[DFT (PBEsol)] Al3Zr (Pm-3m, No. 221), Al interstitial (remark: the same calculation in r2SCAN missed its lab check on diffusion in compounds): diffusion energy barrier = 0.09 eV, sum of defect formation energy and migration barrier, stoichiometric crystal at 300 °C = 3.58 eV
[r2SCAN ΔSCF on r2SCAN+rVV10 geometries] clean Cu(111) surface, Cl atom (bonded to P; one of 3 alike) of intact adsorbed PCl3, coverage 1.14 per nm² (remark: not checked against measurements; at best metastable, as a reacted form is lower): Cl 2p3/2 binding energy plus the adsorbate-free surface's work function minus the 2p3/2 binding energy of Cl bonded to P in gaseous PCl3 = -2.23 eV, initial-state Cl 2p3/2 chemical shift referenced to P-bonded Cl in the free PCl3 molecule, after adding the surface's pre-adsorption work function = 0.49 eV, screening term in ΔE_B(Cl 2p3/2) relative to P-bound Cl in PCl3(g), with the adsorbate-free work function φ added to the Fermi-referenced E_B = -2.72 eV
[DD-RSH-CAM] Ta3N5 (Cmcm), Mo on Ta's site, on the 8f site with 6 N neighbours at a mean 2.09 Å: E_ZPL (hole capture, initial charge 0) = 1.67 eV, Franck–Condon shift for hole capture at charge 0 = 0.63 eV, average vibrational quantum for hole capture by a center of charge 0 = 68 meV, Huang–Rhys factor (lower bound) for hole capture in the 0 charge state = 9.4, classical energy barrier for hole capture by multiphonon emission at charge 0 = 0.42 eV, luminescence band maximum for radiative capture of a hole by the defect with charge 0 = 1.03 eV
[rev-vdW-DF2] (0001) surface of β-Si3N4 bearing 6.0 NH2 and 6.0 NH per square nanometer, band of the antisymmetric N-H stretch of NH2 bonded to Si (2 modes per cell) at the reacting site after the step N-MoF5* + NH3 → N-MoF4(NH2)* + HF (earlier: MoF6 binds at N-H and loses F as HF; one surface proton had also moved), 1.5 nm² cell (remark: the product may have lower forms): bond length averaged over the stretching bonds = 1.020 Å
[DFT (r2SCAN)] α-BeO, O vacancy neighboring an O vacancy, in its lowest form at each charge (remark: not checked against measurements): charge-state transition level (+2/+1) referenced to the VBM = 3.09 eV, pressure coefficient of ε(+2/+1) − E_V = -23 meV/GPa, shift per unit pressure of the (+2/+1) trap depth measured from the conduction band edge, E_C − E_T = 73 meV/GPa
[HSE06 on r2SCAN geometries] CdS (P6_3mc, No. 186), (0001) I1 intrinsic stacking fault, under 2% compressive biaxial strain in the plane, repeated every 52 Å (remark: not checked against measurements): calculated band gap reduction = 0.006 eV, valence band maximum relative to that of the perfect crystal = 0.001 eV, conduction band offset relative to the perfect crystal (positive upward) = -0.005 eV, calculated energy gap E_g of the pristine crystal (no fault) = 2.153 eV
[LAK on r2SCAN geometries] a-In–Ga–Zn–O with cation ratio In:Ga:Zn = 2:1:1, In atom (bonded to 6 O; to 7 O without the defect; 3.62 Å from the defect) at an O vacancy (charge +2; the missing O was bonded to 3 In and 1 Zn; nearest metals In at 2.2 Å, In at 2.2 Å, In at 2.4 Å, Zn at 2.9 Å and In at 3.6 Å) (remark: such values missed their lab check, which had only other elements; a learned potential made the glass; includes a lasting rearrangement of the glass; the sign means little, as η is near 1): ¹¹⁵In NQCC (C_Q) = 177 MHz
[HSE06 on r2SCAN geometries] a-In-Ga-O (cation ratio In:Ga = 1:5), O atom (bonded to 3 Ga; 3.48 Å from the defect) at an O vacancy holding one H (charge +1; as H on metal; the missing O was bonded to 3 Ga; nearest metals Ga at 1.8 Å, Ga at 2.2 Å, Ga at 2.3 Å, Ga at 2.8 Å and Ga at 3.4 Å) (remark: such values missed their lab check; a learned potential made the glass): ¹⁷O C_Q = 5.23 MHz